compound; space group; system; functional; remark; result
H-phase Ti2AlN; -; +1.6% uniaxial strain along [0001]; DFT-LDA; -; mean density of states in a window of roughly ±0.2 eV centred on EF 0.472 states/eV per atom
AuAl8; I4/mmm, #139; +0.75% biaxial strain in the (100) plane; WC; -; mean density of states in a window of roughly ±0.2 eV centred on EF 0.332 states/eV per atom
CdO (cadmium(II) oxide); P4_2/mmc, #131; -; MS0; -; mean density of states in a window of roughly ±0.2 eV centred on EF 0.100 states/eV per atom
Nb2Mo5; R-3m; -; MS2; -; mean density of states in a window of roughly ±0.2 eV centred on EF 0.492 states/eV per atom
TaMo2S3Se3; Cm, #8; +0.5% biaxial strain in the (001) plane; r2SCAN+D3(BJ); -; "mean density of states in a window of roughly ±0.2 eV centred on EF 0.319 states/eV per atom; strain-induced change in total energy 0.281 meV per atom; direction-averaged in-plane stress σip (positive for tension) 0.626 GPa"
Zr2WRu3Si3; Amm2, #38; +3% biaxial strain in the (001) plane, other dimensions held; GGA-PBEsol; -; "mean density of states in a window of roughly ±0.2 eV centred on EF 0.625 states/eV per atom; strain-induced change in total energy 39.74 meV per atom; direction-averaged in-plane stress σip (positive for tension) 13.27 GPa"
Fe7Al2; P-3m1, #164; at 2.5 GPa; r2SCAN meta-GGA; -; "mean density of states in a window of roughly ±0.2 eV centred on EF 0.511 states/eV per atom; electron spin polarization in an energy window around EF -29.12 %; max. atomic spin moment ms 2.524 μ_B"
Hf5Cd3; P4/mmm, #123; -; GGA-PBEsol; -; mean density of states in a window of roughly ±0.2 eV centred on EF 0.723 states/eV per atom
DySnO; P4/nmm, #129; -; HSE06 hybrid DFT; not the ground state; "mean density of states in a window of roughly ±0.2 eV centred on EF 0.166 states/eV per atom; electron spin polarization in an energy window around EF -2.15 %; max. atomic spin moment ms 4.934 μ_B"
Ti2CoPt2CuAl2; P-4m2, #115; -; DFT-LDA; not the ground state; "mean density of states in a window of roughly ±0.2 eV centred on EF 0.720 states/eV per atom; electron spin polarization in an energy window around EF -17.77 %; max. atomic spin moment ms 1.067 μ_B"
Pt5CuAl4; P4/mmm, #123; on the lattice of Ni5CuAl4; GGA-PBEsol; -; "mean density of states in a window of roughly ±0.2 eV centred on EF 0.341 states/eV per atom; single-crystal elastic constant C11 466.9 GPa; single-crystal elastic constant C12 495.6 GPa; single-crystal elastic constant C13 492.9 GPa; single-crystal elastic constant C33 443.4 GPa; single-crystal elastic constant C44 206.4 GPa"
Pd5AuBi4; Immm, #71; -; GGA-PBEsol; -; mean density of states in a window of roughly ±0.2 eV centred on EF 0.477 states/eV per atom
Ba3Ga4Ge2; C2/m, #12; -; BEEF-vdW; -; mean density of states in a window of roughly ±0.2 eV centred on EF 0.437 states/eV per atom
NiCoSn4; I422, #97; -; optB86b-vdW; -; mean density of states in a window of roughly ±0.2 eV centred on EF 0.491 states/eV per atom
VPt3Zn2; P4/mmm, #123; +1.6% biaxial strain in the (001) plane, other dimensions held; GGA-PBEsol; -; "mean density of states in a window of roughly ±0.2 eV centred on EF 0.544 states/eV per atom; strain-induced change in total energy 10.43 meV per atom; direction-averaged in-plane stress σip (positive for tension) 7.236 GPa"
W3Nb3Pt2; Pmm2, #25; -; DFT-LDA; -; mean density of states in a window of roughly ±0.2 eV centred on EF 1.169 states/eV per atom
Co2Pb3; P-3m1; -; WC; -; "mean density of states in a window of roughly ±0.2 eV centred on EF 0.859 states/eV per atom; electron spin polarization in an energy window around EF -3.28 %; max. atomic spin moment ms 0.693 μ_B"
W; Pm-3n; -2% uniaxial strain along [111]; LAK; doubtful: the k-mesh, or the interpolation on it, may be too coarse; mean density of states in a window of roughly ±0.2 eV centred on EF 0.294 states/eV per atom
Tl2WF6; P-3m1, #164; on the lattice of Tl2CrF6; DFT-LDA; -; mean density of states in a window of roughly ±0.2 eV centred on EF 1.608 states/eV per atom
TiCuB; Cmcm, #63; -; LAK; -; mean density of states in a window of roughly ±0.2 eV centred on EF 0.329 states/eV per atom
Cr2FeGaN; P4/mmm, #123; -1.2% biaxial strain in the (001) plane; DFT-LDA; -; "mean density of states in a window of roughly ±0.2 eV centred on EF 0.837 states/eV per atom; electron spin polarization in an energy window around EF -9.06 %; max. atomic spin moment ms 0.922 μ_B; magneto-crystalline anisotropy energy per atom (positive values indicate an easy axis) 0.011 meV per atom; volumetric magnetocrystalline anisotropy Kmc (positive for easy axis, negative for easy plane) 0.169 MJ/m³; orbital moment of the most magnetic element 0.061 μ_B"
P; R-3m; started as C2/m; HSE12s; -; "mean density of states in a window of roughly ±0.2 eV centred on EF 0.100 states/eV per atom; structural energy difference relative to the R-3m form 0.00 meV per atom"
SnGeSi; P-3m1; -; GGA-PBEsol; -; mean density of states in a window of roughly ±0.2 eV centred on EF 0.228 states/eV per atom
In3PSb2; P4/mmm, #123; -; OFR2; -; mean density of states in a window of roughly ±0.2 eV centred on EF 0.527 states/eV per atom